Computed values

Task: estimate the r2SCAN + T-matrix and Boltzmann transport result for Pb on In's site in zinc-blende InP (space group F-43m) (charge +1, no free-carrier scattering, 1e20 defects/cm³) (remark: this method missed its lab check on dopants that give free carriers).
Answer: lattice thermal conductivity at 300 K with defect scattering from the mass difference only 29.0 W/m-K

Q: What does HSE06 (partly with r2SCAN force constants) + T-matrix and Boltzmann transport give for Y_Al in α-alumina (charge state 0, 1×10²⁰ defects per cm³) (remark: the same calculation in r2SCAN missed its lab check)?
A: The κL (⊥ c, 300 K) is 26.9 W/m-K and the lattice contribution to the thermal conductivity in the c direction at 300 K is 27.1 W/m-K.

Q: What does PBEsol (partly with r2SCAN force constants) + T-matrix and Boltzmann transport give for Li on Mg's site in MgO (space group Fm-3m) (charge -1, no free-carrier scattering) (remark: the same calculation in r2SCAN missed its lab check on dopants that give free carriers; the defect's scattering is probably a little low)?
A: The lattice thermal conductivity κL (300 K, 1e17 defects/cm³) is 54.2 W/m-K, the phonon heat conductivity for 1 × 10¹⁸ defects per cubic centimetre at 300 K is 54.2 W/m-K, the 300 K lattice thermal conductivity at a defect density of 1E19 cm-3 is 53.6 W/m-K, the lattice heat conductivity for 1 × 10²⁰ defects per cubic centimetre at 300 K is 49.2 W/m-K and the phonon thermal conductivity at 300 K and a defect density of 1 × 10²¹ cm⁻³ is 33.4 W/m-K.

Task: estimate the r2SCAN + T-matrix and Boltzmann transport result for Si_Sb in zinc-blende gallium antimonide (defect charge -1, concentration 1e20 cm⁻³, carrier-phonon scattering not included) (remark: this method missed its lab check on dopants that give free carriers; the defect's scattering is probably a little low).
Answer: lattice thermal conductivity κL at 300 K including only the force-constant perturbation of the defect 33.3 W/m-K

Q: What does PBEsol (partly with r2SCAN force constants) + T-matrix and Boltzmann transport give for C_P in zinc-blende boron phosphide (space group F-43m) (-1 charge state, excluding phonon scattering by free carriers) (remark: the same calculation in r2SCAN missed its lab check on dopants that give free carriers; from a small supercell, whose images affect the defect strongly)?
A: The lattice thermal conductivity κL (300 K, 1e17 defects/cm³) is 495 W/m-K, the phonon heat conductivity for 1 × 10¹⁸ defects per cubic centimetre at 300 K is 493 W/m-K, the 300 K lattice thermal conductivity at a defect density of 1E19 cm-3 is 476 W/m-K, the lattice heat conductivity for 1 × 10²⁰ defects per cubic centimetre at 300 K is 372 W/m-K and the phonon thermal conductivity at 300 K and a defect density of 1 × 10²¹ cm⁻³ is 182 W/m-K.

Q: What does r2SCAN + T-matrix and Boltzmann transport give for Sb_B in cubic boron arsenide (charge state 0, 1×10²⁰ defects per cm³) (remark: this method missed its lab check; rough, as its electronic state depends on the k-points; rough, as an atom is too loosely held to be harmonic)?
A: The lattice thermal conductivity κL at 300 K for a boundary mean free path of 20 nm is 16.9 W/m-K, the lattice thermal conductivity κL at 300 K for a boundary mean free path of 100 nm is 38.7 W/m-K and the lattice thermal conductivity κL at 300 K for a boundary mean free path of 1000 nm is 60.8 W/m-K.

Q: What does r2SCAN + T-matrix and Boltzmann transport give for Sb on Ga's site in wurtzite GaN (space group P63mc) (neutral, averaged over directions) (remark: this method missed its lab check)?
A: The lattice thermal conductivity κL (300 K, 1e17 defects/cm³) is 239 W/m-K, the phonon heat conductivity for 1 × 10¹⁸ defects per cubic centimetre at 300 K is 230 W/m-K, the 300 K lattice thermal conductivity at a defect density of 1E19 cm-3 is 183 W/m-K, the lattice heat conductivity for 1 × 10²⁰ defects per cubic centimetre at 300 K is 87.3 W/m-K and the phonon thermal conductivity at 300 K and a defect density of 1 × 10²¹ cm⁻³ is 29.8 W/m-K.

Task: estimate the r2SCAN + T-matrix and Boltzmann transport result for In_Si in 4H-silicon carbide (4H polytype, Si(h) site, q = -1, no phonon-carrier scattering, defect concentration 1×10²⁰ cm⁻³, directionally averaged) (remark: this method missed its lab check on dopants that give free carriers).
Answer: lattice thermal conductivity at 300 K with defect scattering from the mass difference only 172 W/m-K

Task: estimate the PBEsol (partly with r2SCAN force constants) + T-matrix and Boltzmann transport result for O on C's site in C (space group Fd-3m) (charge -1, 1 unpaired electron, no free-carrier scattering) (remark: the same calculation in r2SCAN missed its lab check on dopants that give free carriers; leaves out scattering by the defect's spin or reorientation; rough, as its spin state depends on the k-points).
Answer: lattice thermal conductivity κL (300 K, 1e17 defects/cm³) 2300 W/m-K, phonon heat conductivity for 1 × 10¹⁸ defects per cubic centimetre at 300 K 2170 W/m-K, 300 K lattice thermal conductivity at a defect density of 1E19 cm-3 1550 W/m-K, lattice heat conductivity for 1 × 10²⁰ defects per cubic centimetre at 300 K 660 W/m-K and phonon thermal conductivity at 300 K and a defect density of 1 × 10²¹ cm⁻³ 237 W/m-K

Q: What does r2SCAN + T-matrix and Boltzmann transport give for Ge_Zn in wurtzite zinc oxide (space group P6_3mc) (defect charge +2, concentration 1e20 cm⁻³, carrier-phonon scattering not included) (remark: this method missed its lab check on dopants that give free carriers; the defect's scattering is probably a little low)?
A: The κL (⊥ c, 300 K) is 36.2 W/m-K and the lattice contribution to the thermal conductivity in the c direction at 300 K is 39.3 W/m-K.

Q: What does HSE06 (partly with r2SCAN force constants) + T-matrix and Boltzmann transport give for Sn_Si in silicon-I (charge state 0, 1×10²⁰ defects per cm³) (remark: the same calculation in r2SCAN missed its lab check)?
A: The lattice thermal conductivity κL at 300 K for a boundary mean free path of 20 nm is 13.9 W/m-K, the lattice thermal conductivity κL at 300 K for a boundary mean free path of 100 nm is 27.2 W/m-K and the lattice thermal conductivity κL at 300 K for a boundary mean free path of 1000 nm is 41.9 W/m-K.

Q: What does HSE06 (partly with r2SCAN force constants) + T-matrix and Boltzmann transport give for W_B in boron nitride (BN) (space group F-43m) (q = +1, 2S = 2, no scattering by free electrons or holes) (remark: the same calculation in r2SCAN missed its lab check on dopants that give free carriers; the defect's scattering is probably a little low; leaves out scattering by the defect's spin or reorientation; from a small supercell, whose images affect the defect strongly)?
A: The lattice thermal conductivity κL (300 K, 1e17 defects/cm³) is 900 W/m-K, the phonon heat conductivity for 1 × 10¹⁸ defects per cubic centimetre at 300 K is 861 W/m-K, the 300 K lattice thermal conductivity at a defect density of 1E19 cm-3 is 688 W/m-K, the lattice heat conductivity for 1 × 10²⁰ defects per cubic centimetre at 300 K is 300 W/m-K and the phonon thermal conductivity at 300 K and a defect density of 1 × 10²¹ cm⁻³ is 61.7 W/m-K.